Simulation summary

Task: estimate the r2SCAN+rVV10 result for the (100) surface of LaFeSi3 (I4mm) (8.3 Å film) (remark: doubtful: the cells may be in different spin or electronic states, so their differences needn't come from the stated change).
Answer: work function 4.0 eV

Task: estimate the HSE12 result for the (010) surface of Au8Ag3Al2 (Cmmm) (22.4 Å film).
Answer: work function 4.3 eV

Task: estimate the r2SCAN+SOC result for the (100) surface of LaPt2Zn2 (I4/mmm) (8.0 Å film).
Answer: work function 3.8 eV

Task: estimate the DFT-PBEsol result for the Al8 Ir2 W1 (001) surface (Immm) (5.5-Å-thick slab).
Answer: work function 4.6 eV

Q: What does HSEsol give for the Au2 Ca1 Mg1 (112̄0) surface (R3̄m) (11.6-Å-thick slab)?
A: The work function is 3.6 eV.

Q: What does DFT (LDA) give for the Al2 Co1 Hf1 (001) surface (Cmcm) (16.5-Å-thick slab)?
A: The work function is 4.2 eV.

Q: What does DFT-PBEsol give for a (110) film of V2Ga (about 11 Å thick, with Al for the outermost Ga)?
A: The work function is 4.8 eV.

Q: What does DFT-r2SCAN give for a thin (001)-oriented layer of Hf1 Mo2 Nb6 (ca. 9 Å thick, in the ordered crystal's own setting, outermost Nb sites occupied by V)?
A: The work function is 3.8 eV.

Q: What does r2SCAN+SOC give for the N2 Zr3 (112̄0) surface (R3m) (6.4-Å-thick slab)?
A: The work function is 3.3 eV.

Task: estimate the WC result for the Ag1 Mg6 Pt2 (101̄0) surface (P3̄m1) (11.9-Å-thick slab).
Answer: work function 3.4 eV

Q: What does DFT-r2SCAN give for the Ni1 Si1 Ta1 (100) surface (Pnma) (6.2-Å-thick slab)?
A: The work function is 4.9 eV.

Q: What does DFT-r2SCAN give for the B4 Cr1 W3 (100) surface (Imm2) (4.6-Å-thick slab)?
A: The work function is 4.6 eV.

Q: What does DFT-r2SCAN give for the O1 Si1 Y1 (112̄0) surface (R3̄m) (5.6-Å-thick slab) (remark: doubtful)?
A: The work function is 3.4 eV.

Task: estimate the DFT-HSE06 result for the (10-10) surface of Nb2IrCo3 (P63/mmc) (8.2 Å film).
Answer: work function 4.2 eV

Q: What does DFT-HSE06 give for a thin (110)-oriented layer of Co1 Ir2 Zn1 (thickness of about 8 Å, with substitution of the outermost Co by Fe)?
A: The work function is 5.0 eV.

Q: What does MGGAC give for the (110) surface of Sc5Pt4Sn (P4/mmm) (9.2 Å film)?
A: The work function is 3.8 eV.